Calculated properties

Calculations on a free-standing [100] NW (diameter 0.74 nm) of orthorhombic PtSi (platinum monosilicide) (Pnma) (16 atoms per unit cell, composition Pt8Si8) with r²SCAN (remark: not checked against measurements; partly reconstructed from the ideal cut) yield an excess energy with respect to bulk at 0 K of 0.792 eV per atom and an excess energy normalized by the nominal surface area at 0 K of 1.55 J m-2.

With LAK on r2SCAN geometries, we obtain for a Zn atom (bonded to 4 O; 3.40 Å from the defect) (the lower in coupling of 2 such) at interstitial H (charge -1; as a hydroxyl; nearest metals Zn at 2.4 Å, Zn at 2.4 Å, Ga at 2.7 Å, In at 3.0 Å and Zn at 3.4 Å) in low-density non-crystalline InGaZnO4 (mass density 5.24 g/cm³) (remark: such values missed their lab check; a learned potential made the glass; metals trap two of the electrons, and in HSE06 such forms are almost never as stable as charge +1; includes a lasting rearrangement of the glass) a C_Q(⁶⁷Zn) of -33.7 MHz.

Calculations on an O atom (bonded to 1 In and 3 Zn; 3.88 Å from the defect) at an O vacancy holding one H (charge +1; as H on metal; the missing O was bonded to 4 In; nearest metals In at 1.9 Å, In at 2.2 Å, In at 2.5 Å, Zn at 2.9 Å and In at 2.9 Å) in a-In-Zn-O (cation ratio In:Zn = 1:2) with r²SCAN (remark: not checked against measurements; a learned potential made the glass; without the cell's charged background, about 0.2 eV higher per unit of positive charge; with the core hole its sign may differ) yield an initial-state oxygen 1s core-electron binding energy minus its mean value in the film without defects of 0.23 eV and an initial-state O 1s core-level binding energy shift relative to the same atom in the defect-free structure of 0.07 eV.

With rev-vdW-DF2, we obtain for SiH3SiHSiH3* dissociation to SiH3SiH* + SiH3* on Mo3Si(110)-Si a d(Si–Si) at the saddle point for the bond being cleaved of 3.29 angstrom, an imaginary frequency of the transition state (magnitude, rigid slab) of 105 cm⁻¹, a net QTAIM charge on the adsorbate in the transition state of -0.32 e and a ZPE correction to the forward barrier of -0.02 eV.